Task: estimate the r2SCAN result for the V_O+H complex in a-InZnO with In:Zn = 1:5 (q = +1, d(H–Zn) = 1.71, 1.73, 2.23 Å, shortest d(H–O) = 2.60 Å) (remark: a learned potential made the glass; this method's wavenumbers just missed their lab check).
Answer: highest harmonic wavenumber of H 1383 cm-1 and Bader charge of H -0.46 e

Q: What does r²SCAN+rVV10 give for R-stacked bilayer H-MoTe2 along the AbA BcB → AbA CaC sliding path (P = 8 GPa along the layer normal, ABC notation starting at the bottom, uppercase for anion sites) (remark: not checked against measurements)?
A: The 2D elastic constant C11 of one layer is 90.9 N/m and the 2D elastic constant C12 of one layer is 20.8 N/m.

Task: estimate the harmonic transition-state theory on optB88-vdW//rev-vdW-DF2 result for the reaction cyclo[CH(SiCl2)CHCHCHCH]* → (Cp)* + SiCl2* on Ru/Si-terminated CsCl-type RuSi(110) (remark: the same calculation in rev-vdW-DF2 missed its lab check on barriers).
Answer: log10 of the forward rate constant in s⁻¹ (200 °C) 3.1, log10 of the forward rate constant in s⁻¹ (300 °C) 4.8, log10 of the forward rate constant in s⁻¹ (400 °C) 6.1 and log10 of the backward rate constant in s⁻¹ (300 °C, per site at unit coverages) 7.1

Q: What does rev-vdW-DF2 give for the reaction SiHI* → SiH* + I* on Si-terminated NbSi2(10-12) (remark: the saddle is mainly another motion than the bond's breaking)?
A: The Si-I distance in the transition state (breaking bond) is 2.63 Å, the magnitude of the transition state's imaginary frequency (rigid slab) is 10 cm-1, the net Bader charge on the adsorbate in the transition state is -0.23 e and the zero-point correction to the forward barrier is 0.01 eV.

Q: What does r²SCAN+rVV10 give for a free-standing (100) film of 6 cation layers cut from β (C2/m) Ga2O3 (indexed on a 12.2 × 3.0 × 5.8 Å cell, 2×1 cell, with 2 NH3 taken up on each face per 35 Å² cell) (remark: not checked against measurements)?
A: The surface stress along the cell's 6.08 Å edge (positive if tensile) is 2.22 N/m, the surface stress perpendicular to the cell's 6.08 Å edge (positive if tensile) is 2.23 N/m and the magnitude of the shear surface stress along the cell's 6.08 Å edge is 0.01 N/m.

Task: estimate the RPBE ΔSCF on r²SCAN+rVV10 geometries result for a surface Ru atom (bonded to 9 Ru, and to Ge of the adsorbate; level with the adsorbate-free surface's top heavy atom; one of 3 alike) beside reacted GeCl4 (split into ClGe (on Ru) and 3 × Cl (on Ru)) on Ru(0001) (clean surface) (0.99 nm⁻² coverage) (remark: its lab check passed, but had no case like this; other products may be lower).
Answer: core-level Ru 3d5/2 binding energy (from the Fermi level, calibrated to one measured line) 279.57 eV and core-level Ru 3d5/2 binding-energy shift (relative to the substrate's own line) -0.42 eV

Task: estimate the PBE0-D3(BJ) on r²SCAN+rVV10 geometries result for one N2 molecule in a-SiO2 after densification (remark: not checked against measurements; the glass is a bond-switching model).
Answer: solution energy at the lowest site (from the free gas, negative if bound, median over 5 cells) 0.06 eV

Q: What does LDA give for polar orthorhombic (space group No. 29) HfO2 co-substituted with Al (3.12% of cation sites) and Sc (3.12% of cation sites) plus compensating O-site vacancies (1.56% of O sites) (stress-free, Hf30AlScO63 SQS supercell, one configuration) (remark: not checked against measurements)?
A: The lattice constant a is 5.176 Å, the lattice constant b is 4.972 Å and the lattice constant c is 4.987 Å.

Q: What does ωB97X-D3(BJ) give for gaseous W(O)Me (name: methyloxotungsten)?
A: The Hirshfeld charge on the W atom is 0.50 e, the Hirshfeld charge on the O atom is -0.35 e, the Hirshfeld charge on the methyl ligand is -0.15 e, the Hirshfeld spin population on the W atom is 2.90, the Hirshfeld spin population on the O atom is 0.01 and the Hirshfeld spin population on the methyl ligand is 0.09.

Task: estimate the optB88-vdW//r²SCAN+rVV10 result for the reaction HfCp2Cl2 → Hf(C5H5)2Cl* + Cl* (HfCp2Cl2 = dichlorobis(cyclopentadienyl)hafnium) at a full inhibitor layer of acetic acid (bound by AcOH → C2H3O2* + ½ H2; 7.4 per nm²), less one molecule per cell, on bare W(110) slab (1.48 nm² supercell) (remark: not checked against measurements; from a constrained structure, not a true saddle; the inhibitors move aside, over an unknown barrier).
Answer: transition-state energy (relative to the separated reactants) 1.39 eV and activation barrier (from the adsorbed state) 1.95 eV

Task: estimate the r2SCAN result for an O atom (bonded to 1 Ga and 3 Zn; 2.90 Å from the defect) at interstitial H (charge -1; as H on metal; nearest metals Ga at 1.6 Å, Ga at 2.2 Å, Ga at 3.0 Å, Zn at 3.1 Å and Zn at 3.3 Å) in non-crystalline Ga-Zn oxide of metal composition Ga:Zn = 1:1 (remark: such values missed their lab check; a learned potential made the glass; usually not the lowest form at this charge).
Answer: quadrupole coupling C_Q of ¹⁷O 2.71 MHz and field-gradient asymmetry η 0.81

Q: What does LAK on r²SCAN geometries give for an O atom (neighbours Zn at 1.93 Å (which has 4 O), In at 2.06 Å (3 O), In at 2.17 Å (5 O); 3.54 Å from the defect) at an O vacancy (charge +1; the missing O was bonded to 3 In; nearest metals In at 1.9 Å, In at 2.1 Å, In at 2.7 Å, Zn at 3.0 Å and Zn at 3.3 Å) in amorphous In-Zn oxide (In:Zn = 1:1) (remark: not checked against measurements; a learned potential made the glass; this form is never the stable one in HSE06)?
A: The isotropic ¹⁷O hyperfine coupling is -26.0 MHz, the principal ¹⁷O hyperfine value (smallest in size) is -13.2 MHz, the principal ¹⁷O hyperfine value (middle in size) is -13.6 MHz and the principal ¹⁷O hyperfine value (largest in size) is -51.1 MHz.

Q: What does LAK on r²SCAN geometries give for an O atom (neighbours Ga at 1.85 Å (which has 3 O), Zn at 2.00 Å (4 O), In at 2.26 Å (6 O); 2.75 Å from the defect) at an O vacancy (charge +1; the missing O was bonded to 1 In, 1 Ga and 2 Zn; nearest metals Ga at 1.7 Å, Zn at 2.2 Å, In at 2.4 Å, Zn at 2.9 Å and Ga at 3.2 Å) in amorphous InGaZnO_x (In/Ga/Zn molar ratio 1/1/2) (remark: a learned potential made the glass; this form is never the stable one in HSE06)?
A: The net s spin on the atom (in its PAW sphere) is 0.005 electrons and the net p spin on the atom (in its PAW sphere) is 0.061 electrons.

Task: estimate the r²SCAN+rVV10 result for epitaxial Ir strained to the in-plane lattice of Ag(111) (1 ML coverage).
Answer: work function 5.91 eV, shortest distance from the first layer to substrate Ag 2.82 Å, Bader charge per atom of the first layer -0.13 e, magnitude of the top layer's Hirshfeld spin moment per atom 0.75 μB and top layer's d-band centre relative to the Fermi level -1.47 eV

Q: What does r²SCAN+rVV10 give for the reaction Zr-O + H2 → Zr-H + H-O of one molecule with one Zr-O bond in ZrO2 (amorphous) (for one 2.01 Å Zr–O bond chosen for its low-energy transition state, attacked Zr coordinated by 7 O, leaving O by 2 Zr, Zr–O–Zr angle 150°) (remark: barely checked against measurements; a learned potential made the glass; other bonds change too; probably about 0.2 eV too low, to judge by coupled cluster on molecules; the search is unsure in glasses with a metal; the attacked bond doesn't fully break)?
A: The transition-state energy (relative to the free gas and the empty glass) is 0.87 eV and the activation barrier (from the molecule's lowest state beside the bond) is 0.60 eV.

Q: What does r2SCAN give for the perfect a-type screw dislocation in the basal plane of hexagonal AlN (#186) (Burgers vector 1/3⟨11-20⟩, line along ⟨11-20⟩, core structure: glide set, reconstructed with a double period, dipole array with cores 15 Å apart) (remark: this method missed its lab check)?
A: The core energy above that of the lowest structure in r2SCAN is 0.460 eV/Å.

Task: estimate the ωB97M-V//PBE0-D3(BJ) result for the gas-phase reaction Nb(NEt2)5 + NH3 → Nb(NH2)(NEt2)4 + HNEt2 (remark: not checked against measurements; the barrier from the reactants' complex may be much higher).
Answer: activation enthalpy at 298 K (one step, from separated reactants) 42.1 kJ/mol, Gibbs energy of activation at 298 K and 1 bar (one step, from separated reactants) 93 kJ/mol, Gibbs energy of activation at 500 K and 1 bar (one step, from separated reactants) 126 kJ/mol and Gibbs energy of activation at 700 K and 1 bar (one step, from separated reactants) 157 kJ/mol

Task: estimate the PBE0-D3(BJ)//ωB97X-D3(BJ) result for the electron-attachment-induced fragmentation of vapor-phase CBrI into CI⁻ and neutral Br (remark: not checked against measurements).
Answer: thermochemical threshold energy at 0 K 0.98 eV

Task: estimate the PBE0-D3(BJ)/SMD//B3LYP-D4 result for the aqueous cleavage of the Si-C bond of Si(OH)3-C≡CH (a cluster model of a low-k film, as made or after a plasma) by acid hydrolysis with H3O⁺ (plus 3 explicit H2O, etchant conc. 1 M, proceeding associatively) (remark: this method missed its lab check; the change with temperature is unreliable; probably too high, as the hydronium must stay beside the bond).
Answer: log10 of the Eyring rate per bond in s⁻¹ (80 °C, 1 mol/L of etchant) -10.1 and log10 of the Eyring rate per bond in s⁻¹ (160 °C, 1 mol/L of etchant) -7.8

Task: estimate the r²SCAN-D4//ωB97X-D3(BJ) result for the product complex of the gas-phase ligand exchange Si(CH3)3(N(CH3)2) + Zn(C2H5)2 → Si(CH2CH3)(CH3)2(N(CH3)2) + Zn(C2H5)(CH3) (singlet state) (remark: not checked against measurements).
Answer: enthalpy at 298 K relative to the separated reactants -45.7 kJ/mol

Q: What does PBEsol give for wz-GaN:Ca,Hf with 16.7% Ca and 16.7% Hf as percentages of all cation sites (film orientation (0001), 0% biaxial strain, Ga32Ca8Hf8N48 simulation cell, one quasi-random structure) (remark: the same calculation in r2SCAN+rVV10 missed its lab check)?
A: The optical permittivity perpendicular to c is 6.33 and the optical permittivity along c is 6.49.

Q: What does B2GP-PLYP-D3(BJ)//ωB97X-D3(BJ) give for the gas-phase dissociative electron attachment e⁻ + WMe4 → WMe3⁻ + CH3 (remark: not checked against measurements)?
A: The thermochemical threshold energy at 0 K is 2.84 eV.

Task: estimate the LAK + a wind-force scattering model result for the migration of a lattice Sc atom into a neighboring V_Sc site in orthorhombic ScSi (#63) (migration path of 3.49 Å, initial-to-final site vector (-0.5, -0.22, -0.5) in crystal coordinates) (remark: the same calculation in r2SCAN missed its lab check; its sign is often wrong in transition metals).
Answer: electron-wind coefficient K, the wind's effective charge times the resistivity (negative if pushed along the electron flow) (current along the jump) -200 μΩ cm

Q: What does r²SCAN+rVV10 give for a Si atom (in SiH3; bonded to 3 H, and to Si of the surface) of reacted SiH3(NMe2) (split into SiH3 (on Si) and C2H6N (on Si)) on pristine p(2×2)-reconstructed Si(100) with buckled dimers (0.85 nm⁻² coverage) (remark: other products may be lower)?
A: The bond length Si-H is 1.49 Å, the bond length Si-Si (to the surface) is 2.34 Å and the height above the adsorbate-free surface's top heavy atom is 1.9 Å.

Task: estimate the r²SCAN ΔSCF on r²SCAN+rVV10 geometries result for a Cl atom (bonded to Hf, and to Ru of the surface; one of 4 alike) of intact adsorbed HfCl4 on clean RuAl(110) (1.00 nm⁻² coverage) (remark: not checked against measurements; at best metastable, as a reacted form is lower).
Answer: core-level Cl 2p3/2 binding-energy shift (relative to Cl bonded to Hf in gaseous HfCl4, after adding the adsorbate-free surface's work function) -2.68 eV, initial-state part of the Cl 2p3/2 shift (relative to Cl bonded to Hf in gaseous HfCl4, after adding the adsorbate-free surface's work function) -0.15 eV and final-state (screening) part of the Cl 2p3/2 shift (relative to Cl bonded to Hf in gaseous HfCl4, after adding the adsorbate-free surface's work function) -2.53 eV

Task: estimate the RPBE//r²SCAN+rVV10 result for the reaction SiH3Cl(g) → SiH2Cl* + H* (dissociative adsorption) at the two atoms of one dimer (bare Ge and bare Ge) on clean Ge(001)-(2×1) (2.56 nm² surface cell) (remark: r2SCAN+rVV10 missed its lab check on barriers).
Answer: activation barrier (from the adsorbed state) 0.57 eV, transition-state energy (relative to the separated reactants) 0.64 eV, reverse barrier 1.45 eV and overall barrier (largest rise from any state to a later one) 0.64 eV

Task: estimate the PBE0-D3(BJ) on r²SCAN+rVV10 geometries result for one Ne atom in amorphous organosilicate dielectric (SiCOH) with a CH2 bridge fraction of 0.25 (model composition Si32C16O48H32) (lowest-energy site in one cell, centered 2.73 Å from the nearest atom of the pristine glass, shortest contact Ne–H 2.74 Å) (remark: not checked against measurements; the glass is a bond-switching model).
Answer: solution energy (from the free gas, negative if bound) -0.05 eV

Q: What does HSE06 ΔSCF on r²SCAN geometries give for an O atom (of a hydroxyl; neighbours Zn at 2.05 Å (which has 4 O), In at 2.10 Å (5 O), Zn at 2.10 Å (4 O); H at 1.042 Å; 1.04 Å from the defect) at interstitial H (charge +1; as a hydroxyl; nearest metals Zn at 2.5 Å, In at 2.6 Å, Ga at 2.6 Å, Zn at 2.6 Å and Zn at 2.8 Å) in a-InGaZnO4 (low density, 4.75 g/cc) (remark: a learned potential made the glass; includes a lasting rearrangement of the glass; without the cell's charged background, about 0.2 eV higher per unit of positive charge)?
A: The core-level O 1s binding-energy shift (relative to its element's mean in the defect-free film) is 0.92 eV.

Q: What does transition-state theory on rev-vdW-DF2//r²SCAN+rVV10 give for the etch step (*Ge)(*GeH)(*Si)SiH + H2O(g) → (*Ge)(*Si)SiH(OH) + *GeH2 (H2O breaking the Si-Ge dimer bond) on Si0.5Ge0.5(100)-(2×1), with one H on each dimer atom (at a site where one Si atom starts bonded to H at 1.49, Si at 2.36, Ge at 2.40, Ge at 2.45 Å, 1.22 nm² cell) (remark: r2SCAN+rVV10 missed its lab check on barriers; one random arrangement of the alloy)?
A: The log10 of the rate of crossing the barrier in s⁻¹ (from the gas at 1 Torr, per free site, 25 °C) is -12.9, the log10 of the rate of crossing the barrier in s⁻¹ (from the gas at 1 Torr, per free site, 250 °C) is -6.2, the log10 of the rate of crossing the barrier in s⁻¹ (from the gas at 1 Torr, per free site, 600 °C) is -2.5 and the log10 of the rate constant of crossing the barrier in s⁻¹ (from the adsorbed state, 25 °C) is -5.6.

Q: What does HSE06-D3(BJ)//r²SCAN+rVV10 give for an inhibitor layer of tris(dimethylamino)(methyl)silane (bound by SiMe(NMe2)3 + H* → SiC5H15N2* + C2H7N) on a-Al2O3 with a surface OH coverage of 7.2 per nm² (1.11 nm² supercell) (remark: r2SCAN+rVV10 missed its lab check on layers' densities and losses; one patch of a glass that a learned potential made; the slab has a lower form)?
A: The reaction energy per added molecule (from 0 to 0.9 per nm²) is -1.61 eV.

Q: What does optB88-vdW//rev-vdW-DF2 give for the reaction cyclo[C(CH2)CHCHCHCHCH]* → cyclo[C(CH)CHCHCHCHCH]* + H* on Mo(110) (remark: the same calculation in rev-vdW-DF2 missed its lab check)?
A: The activation barrier from the adsorbed reactant is 0.86 eV.

Task: estimate the PBEsol result for the Si adatom on the Si/Zr-terminated (111) surface of CrB-type ZrSi (lowest-energy termination, no surface reconstruction) (remark: the same calculation in r2SCAN missed its lab check on pure metals' adatoms; the path runs obliquely to this direction).
Answer: migration barrier (along [1-10]) 0.81 eV, activation energy of diffusion, formation plus migration (along [1-10], stoichiometric crystal at 300 °C) 1.18 eV, migration barrier (across [1-10]) 0.81 eV and activation energy of diffusion, formation plus migration (across [1-10], stoichiometric crystal at 300 °C) 1.18 eV